Computed values

Formula & Symmetry & Case & Theory & Remark & Result \\
\hline
deprotonation of aqueous [Co(H2O)6]³⁺ to give [Co(OH)(H2O)5]²⁺ and H⁺ & - & - & r²SCAN-D4/SMD//B3LYP-D4 with no outer waters and a literature proton hydration energy & the same calculation in ωB97M-V/SMD missed its lab check; the method's mean absolute error on like measurements is 4.0 log units & acid ionization constant (pK_a) at 25 °C -6.7 \\
the reaction CH2C(CH2)O* → CH2C(CH)O* + H* on Cu(111) & - & - & RPBE//rev-vdW-DF2 & - & ETS − EIS, with the adsorbed reactant as initial state 1.80 eV \\
HfO2/SiO2 doped with Al on (001)-oriented Si & - & model's 24 O atoms bonded to two Si in the amorphous SiO2 on the channel's lower face in a stack & PBEsol on HSE06 geometries & atoms' shifts narrowly missed their lab check; one small model of the interface; includes this model's interface dipole & average initial-state O 1s core-level shift relative to the mean binding energy inside the amorphous SiO2 on the top surface of the channel 0.39 eV; minimum initial-state O 1s core-level shift relative to the mean binding energy inside the amorphous SiO2 on the top surface of the channel 0.07 eV; highest O 1s binding-energy shift in the initial-state approximation, referenced to the average inside the amorphous SiO2 on top of the channel 1.02 eV \\
wurtzite GaN doped with 16.7% In on the cation sites & - & film orientation (0001), -3% biaxial strain, Ga40In8N48 simulation cell, one quasi-random structure & PBEsol & not checked against measurements & √(C33^D/ρ) 7.86 km s⁻¹ \\
product complex of the gas-phase protolysis Ni(acac)2 + HCl → Ni(acac)Cl + Hacac & - & triplet; Hacac: acetylacetone (enol), acac: acetylacetonate & ωB97X-D3(BJ) & - & Ni–O distance (bond broken in the reaction) 2.03 Å; Mayer bond order (MBO) of the Ni–O bond cleaved during the reaction 0.31; H–Cl distance (bond broken in the reaction) 4.70 Å; Mayer bond order (MBO) of the H–Cl bond cleaved during the reaction 0.00; d(Ni–Cl) for the bond formed by the reaction 2.19 Å; MBO of the Ni–Cl bond that forms in the reaction 0.86 \\
aqueous conversion of [Ce(C3H3O4)(OH)(H2O)6]²⁺ (square antiprismatic, singlet, ligand bound by 1 carboxyl O, protonated at carboxyl O) to [Ce(C3H2O4)(H2O)7]²⁺ (tricapped trigonal prismatic, singlet, ligand bound by 2 carboxyl O) & - & balanced by liquid water; ligand, in any protonation state: malonate & r²SCAN-D4/SMD//B3LYP-D4 with no outer waters & not checked against measurements & standard Gibbs energy change (ΔG°, 25 °C) 9.8 kJ/mol \\
gas-phase reaction CH3C(O)NCH2 → CH2NCO + CH3 & - & - & CCSD(T)//PBE0-D3(BJ) & - & reaction enthalpy at 298 K 296.8 kJ/mol \\
zinc-blende GeSi & - & zinc-for-germanium substitution (ZnGe), modeled as ordered, charge state q = -2 & r2SCAN & - & Zn–Si distance to the 4 nearest Si neighbors 2.33 Å; harmonic zinc–silicon stretch constant for the 4 closest silicon atoms 6.4 eV/Å² \\
SiH3(NiPr2) on Ge(100)-(2×1) with each dimer atom capped by a single Cl & - & coverage 0.78 per nm², reacted: split into SiC6H16NCl (with Cl from the surface, unbound) and H (on Ge), 1 Si-H bond opened & RPBE-D3//r²SCAN+rVV10 & not checked against measurements; other products may be lower & reactive adsorption energy relative to the gas-phase molecule (negative = exothermic) -0.90 eV \\
amorphous SiO2 slab with an areal density of 4.1 OH per nm² & - & etch step (*O)2SiF2 + HCl(g) → (*O)SiClF2 + *OH (HCl breaking the Si-O back bond), bonded neighbors of one Si in the initial state: F (1.58 Å), F (1.58 Å), O (1.59 Å), O (1.61 Å), lateral cell area 1.45 nm² & r²SCAN+rVV10 & this method missed its lab check on barriers; one patch of a glass that a learned potential made; one site of one small amorphous model; the reference surface relaxed to a lower form; the surface is metastable, as it has a lower form & Ea from the adsorbed state 1.31 eV; relative energy of the transition state, with the separated reactants as zero 0.97 eV; reverse activation energy 0.71 eV \\
Si–O bond scission by water in the aqueous phase for silicon oxynitride modeled as the Si(NHSiH3)2(OH)-OSiH3 cluster & - & neat H₂O, associative path, 3 added explicit H₂O & ωB97M-V/C-PCM//B3LYP-D4 & this method missed its lab check; in ωB97M-V/SMD it lies below a neighboring minimum, so is no barrier from that side & Gibbs free energy of the first transition state (Si-O bond formation and 2 H transfers) relative to the separated reactants at 25 °C 92.1 kJ/mol; Gibbs energy of the Si–O cleavage/H-transfer transition state TS2 at 25 °C relative to the reactants at infinite separation 95.1 kJ/mol \\
neutral S atom interacting with a neutral Ta atom in vacuum & - & lowest electronic state found, unrestricted calculation & scalar-relativistic r²SCAN & - & ⟨S²⟩ at 2 Å 1.35 \\
monoclinic (P21/c) Hf0.5Zr0.5O2 with Mg on 3.12% of the cation sites and compensating vacancies on 1.56% of the O sites & - & clamped to the polar phase's (001) plane at -3% biaxial strain, in its own lowest orientation, one quasi-random Zr16Hf15MgO63 cell & PBEsol & not checked against measurements & mean static dielectric constant at fixed strain 17.9; static relative permittivity perpendicular to the film plane, strain held fixed, long axis along the normal and twofold axis lying in the plane 15.5; mean electronic dielectric constant 5.11; minimum principal static dielectric constant (clamped, constant strain) 15.2; intermediate principal value of the clamped static dielectric tensor 18.7; highest principal static relative permittivity at constant strain 19.9 \\
neutral Rh atom interacting with a neutral Te atom in vacuum & - & lowest electronic state found, unrestricted calculation & scalar-relativistic r²SCAN & spin-contaminated, so the true ground state's may differ & difference between the numbers of majority- and minority-spin electrons at 0.5 Å 1; difference between the numbers of majority- and minority-spin electrons at 0.7 Å 1 \\
Al at the Σ13(431)[-111] symmetric tilt GB in bcc Mo & - & 0.99 at/nm² of solute & PBEsol & the same calculation in r2SCAN missed its lab check & ΔE_seg of the lowest-energy segregation site vs. the most stable bulk Mo site (negative = favourable) -0.10 eV \\
adsorbate-free Ru(0001) & - & band of the O-H stretch of OH bonded to three Ru (one mode per cell) at the reacting site after the step H2O → OH* + H* (H2O dissociates at a bond to H), 1.0 nm² supercell & rev-vdW-DF2 & not checked against measurements; the product may have lower forms & IR intensity per cell with the field normal to the surface 34 km/mol \\
amorphous In-Ga mixed oxide with a molar In-to-Ga ratio of 1:2 & - & O atom (bonded to 2 In and 1 Ga; to 3 In and 1 Ga without the defect; 3.63 Å from the defect) at an O vacancy holding one H (charge +1; as H on metal; the missing O was bonded to 2 In and 1 Ga; nearest metals Ga at 1.9 Å, In at 2.2 Å, In at 2.4 Å, Ga at 3.0 Å and Ga at 3.4 Å) & LAK on r²SCAN geometries & such values missed their lab check; a learned potential made the glass & ¹⁷O quadrupole coupling C_Q (eQV_zz/h) 4.77 MHz \\
third intermediate in the aqueous cleavage of the Si-O bond of Si(OH)3-OAl(OH)2(H2O) (a cluster model of a silicate of Al) by HF & - & 3 further explicit waters, etchant at 1 mol/L, associative path; at this point: adduct & B3LYP-D4/C-PCM & - & internuclear distance of the scissile Si–O bond to the leaving group 1.717 Å; length of the new Si-F bond 1.692 Å; new bond–leaving group bond angle 91 deg \\
wurtzite aluminum nitride & P63mc & silicon-for-nitrogen substitution (SiN), total magnetization (μB): 2 for q = +1, 1 for q = 0 & r2SCAN & - & ΔQ (+1/0) 1.74 amu^½ Å; largest atomic displacement between the +1 and 0 charge states 0.23 Å \\
pristine monoclinic HfO2(-111) & - & one impact of a neutral 50 eV Ar atom, incident along the normal, aimed at a point 0.1 Å from the middle of the widest gap between the top atoms, on a line that passes 0.30 Å from O 2.0 Å below the top and 1.78 Å from Hf 1.5 Å below the top, slab at 0 K, at the moment of the greatest force on the projectile & r2SCAN & not checked against measurements; one trajectory, not a mean & PE vs. resting slab + distant projectile 22.00 eV \\
reaction Ni(dmap)2(g) + SiH2Cl2(g) → NiSi(s) + 2 CH3N(CH3)CH2C(CH3)O(g) + H2(g) + 2 HCl(g) & - & dmap: 1-dimethylamino-2-propoxide & r²SCAN+rVV10//rev-vdW-DF2 & this method missed its lab check, putting depositions too far uphill & electronic energy of reaction 1.91 eV; Gibbs reaction energy at 200 °C, all gases at 1 bar each -0.91 eV; Gibbs reaction energy at 300 °C, all gases at 1 bar each -1.42 eV; Gibbs reaction energy at 400 °C, all gases at 1 bar each -1.93 eV \\
gaseous tetraethyltin (SnEt4) & - & C atom (bonded to 3 H and C; one of 4 alike), isolated gas-phase molecule & PBEsol ΔSCF on r²SCAN+rVV10 geometries & - & C 1s CEBE (vs. vacuum, calibrated to one measured line) 290.36 eV; XPS chemical shift of C 1s vs. C bonded to 4 H in CH4(g) -0.48 eV \\
interstitial O in amorphous In-Ga-Zn oxide (In:Ga:Zn = 1:1:2) & - & charge 0, as a peroxide ion, with O bonded to Ga at 2.14 Å, Zn at 2.16 Å, In at 2.22 Å, and O bonded to Ga at 1.91 Å, Zn at 2.10 Å, Zn at 2.11 Å & r2SCAN & a learned potential made the glass & d(O–O) 1.518 Å; highest local vibrational mode frequency of the defect (harmonic, frozen host) 816 cm^-1; mean q_Bader of that O -0.72 e \\
amorphous indium gallium zinc oxide with an atomic ratio of In:Ga:Zn = 3:2:1 & - & Ga atom (bonded to 4 O; to 5 O without the defect; 2.41 Å from the defect) at an O vacancy (charge 0; the missing O was bonded to 2 In and 2 Ga; nearest metals In at 2.1 Å, In at 2.1 Å, Ga at 2.1 Å, Ga at 2.4 Å and In at 3.5 Å) & r2SCAN & not checked against measurements; a learned potential made the glass; with the core hole its sign may differ & initial-state Ga 1s core-level binding energy shift relative to the Ga average in the defect-free film 0.00 eV; initial-state Ga 1s core-level shift (CLS) from the same atom's binding energy in the pristine structure 0.03 eV \\
amorphous InGaZnO4 with 6.9×10¹⁴ OH/cm² & - & reaction O-Ga(NMe2)2* + H2O → O-Ga(NMe2)(OH)* + HNMe2 (co-reactant's ligand exchange; following O-H* + Ga(NMe2)3 → O-Ga(NMe2)2* + HNMe2; the grafted Ga is bonded to one O and one OH of the surface), surface cell area 1.16 nm² & transition-state theory on r²SCAN+rVV10 & this method missed its lab check on barriers; a higher saddle may lie on the way; a lower path may exist; one patch of a glass that a learned potential made & log10 k (s⁻¹) for barrier crossing from the adsorbed state, 300 °C 7.7; log10 k (s⁻¹) for barrier crossing from the adsorbed state, 400 °C 8.4 \\
SiOCN glass (H atomic fraction 11%, model stoichiometry Si40O40N18C10H14) & - & one triplet O2 molecule, at one cell's bottleneck, in a ring of 9 Si, 2 C, 4 N and 3 O atoms, centred 1.97 Å from the nearest atom of the undisturbed glass, closest contact O to H 2.37 Å & r²SCAN+rVV10 & the glass is a bond-switching model; the search can miss sites where the gas takes an electron or reacts & diffusion jump length λ 9.1 Å; maximum displacement of any glass atom between the initial and final states of the hop 0.1 Å; ETS − E(shallower site) for that single hop at coarser settings 0.89 eV; energy barrier for that single jump from its lower-energy side at coarser settings 1.05 eV \\
antiperovskite CInSc3 & - & DFT-r2SCAN optimised crystal structure & r²SCAN + Boltzmann transport with a constant mean free path & this method missed its lab check; its Fermi surface is small, so slight doping could change this greatly & apparent carrier conc. n_Hall at 295 K (from magnitude of avg. RH) 0.0425 ×10²² cm⁻³; μH/λ at 295 K (mean free path λ in nm) 6.41 cm2/V·s \\
initially bare rutile TiO2(110), after adsorbing 0.9 HF per nm² & - & 1.15 nm² cell & r²SCAN+rVV10 & sensitive to the slab's thickness & mean Bader charge of added F bonded to 1 Ti -0.63 e; average F–Ti distance for added F with 1 bonded Ti neighbours 1.782 Å \\
4H-SiC(0001) surface with each topmost Si atom capped by one H atom & - & O atom (in OH; bonded to H, and to Si of the surface; donating an H bond to O) of reacted O3 (split into OH (with H from the slab, on Si) and HO2 (with H from the slab, on Si)), adsorbed at a surface density of 1.02 × 10¹⁴ per cm² & HSE06 ΔSCF on r²SCAN+rVV10 geometries & not checked against measurements; other products may be lower & BE(O 1s) − BE(O 1s, O bonded to O in O3 gas) -4.89 eV \\
Mo on S's site in free-standing monolayer MoS2 (2H) under 2% biaxial compression & - & - & HSE06 & not checked against measurements & E^f[X⁰] with bcc Mo and α-S as reference states 4.78 eV; formation energy at q = 0 under molybdenum-rich conditions 3.34 eV; formation energy at q = 0 under sulfur-rich conditions 7.66 eV \\
reaction of adsorbed Si2H6 with adsorbed Cl to give adsorbed SiH3SiH2 and adsorbed HCl on Rh(111) pre-covered with 4.0 Cl atoms per nm² & - & 1.01 nm² surface supercell & harmonic transition-state theory on r²SCAN+rVV10//rev-vdW-DF2 & the same calculation in rev-vdW-DF2 missed its lab check on clean surfaces' barriers; an adsorbed state may be short-lived; a bond is so stretched that an adsorbate may be little more than its pieces; the path may rise further; only an estimate, as no saddle converged; the slab's lower magnetic state isn't used; further bonds break past the saddle & common logarithm of the rate constant of the back reaction in s⁻¹ per site, at 300 °C and unit coverages -10.1 \\
gaseous Co(allyl)(CO)2 & - & name: (allyl)dicarbonylcobalt & PBE0-D3(BJ)//ωB97X-D3(BJ) & not checked against measurements & vertical electron affinity EA_v 0.22 eV; E(neutral) − E(anion) at the anion's equilibrium geometry 1.91 eV \\